First-principles data

Calculations on the As interstitial in Al7BN8 [Cm] (an ordered alloy) with r²SCAN yield a net atomic charge of As from Bader analysis, defect charge state -3 of -0.67 e.
Calculations on Ge-site As in rhombohedral GeTe with r2SCAN+rVV10 yield a net atomic charge of As from Bader analysis, defect charge state +1 of 0.14 e and a net atomic charge of As from Bader analysis, defect charge state 0 of 0.05 e.
With r²SCAN, we obtain for O-site As in WO3 [P2_1/c] (on the 4e site with 2 W neighbours at a mean 1.91 Å) a net atomic charge of As from Bader analysis, defect charge state +5 of 1.92 e.
Calculations on As on Li's site in ferroelectric LiNbO3 [R3c] with r²SCAN yield a net atomic charge of As from Bader analysis, defect charge state +4 of 2.88 e and a net atomic charge of As from Bader analysis, defect charge state +2 of 1.84 e.
Calculations on S-site As in zinc-blende CdS [F-43m] with r²SCAN (remark: this charge state isn't settled) yield a net atomic charge of As from Bader analysis, defect charge state +1 of -0.30 e.
With r²SCAN, we obtain for the As interstitial in LiNbO3-type LiTaO3 (remark: the guest may have taken a host atom's site) a net atomic charge of As from Bader analysis, defect charge state +3 of 1.81 e and a net atomic charge of As from Bader analysis, defect charge state +1 of 0.86 e.
With r²SCAN, we obtain for O-site As in ferroelectric orthorhombic ZrO2 (on the 4a site with 3 Zr + 1 O neighbours at a mean 2.23 Å) a net atomic charge of As from Bader analysis, defect charge state +5 of 1.71 e, a net atomic charge of As from Bader analysis, defect charge state +3 of 0.59 e, a net atomic charge of As from Bader analysis, defect charge state +1 of -0.32 e, a net atomic charge of As from Bader analysis, defect charge state 0 of -0.82 e and a net atomic charge of As from Bader analysis, defect charge state -1 of -1.21 e.
Calculations on the As interstitial in diamond cubic Si with r²SCAN (remark: may be far off, from a poor partition) yield a net atomic charge of As from Bader analysis, defect charge state +1 of -0.77 e, a net atomic charge of As from Bader analysis, defect charge state 0 of -0.80 e and a net atomic charge of As from Bader analysis, defect charge state -1 of -1.00 e.